Formula  Symmetry  System  Functional  Remark  Result
Fm-3m Na2S(111) on Pnma SnSe(100)  -  -  r²SCAN+rVV10  -  work of separation 0.363 J/m²; shortest distance across 3.04 Å; interface dipole -1.16 eV
Bi2Se3 on Sb2Te3  -  -  r²SCAN+rVV10 with HSE06 band edges  unreliable, as it has next to no gap  electron barrier from the lower sheet into the upper -0.614 eV
NaSbO3/AgTaO3 heterojunction, pseudomorphic on SrHf0.25Ti0.75O3(001)  -  -  a dielectric-dependent hybrid + spin-orbit coupling  -  hole barrier from the first layer into the second -1.16 eV; calculated first layer's gap 2.94 eV; calculated second layer's gap 3.28 eV
cubic BaSnO3(100) on top of tetragonal Rb2HgO2(001)  -  -  r²SCAN+rVV10  -  work of separation 1.78 J/m²; shortest distance across 2.19 Å; interface dipole 4.04 eV
CN2Sc6  P-31m, no. 162  -  PBEsol  -  formation energy -1.07 eV per atom
cubic Co2FeAl(100) on top of tetragonal MgH2(100)  -  -  r²SCAN+rVV10  this method failed a lab check: work of separation  work of separation 1.86 J/m²
InGaAs (In content 93.75%)/In0.375Al0.375Ga0.25As0.5Sb0.5 heterojunction, pseudomorphic on In0.625Al0.375As(001)  -  -  HSE06 + spin-orbit coupling  -  electron barrier from the first layer into the second 0.851 eV; hole barrier from the first layer into the second -0.225 eV; calculated first layer's gap 0.341 eV; calculated second layer's gap 0.967 eV
Ni4RhBe4Si  P4/m  (100) surface, no spin  r2SCAN  -  surface energy 2.42 J/m²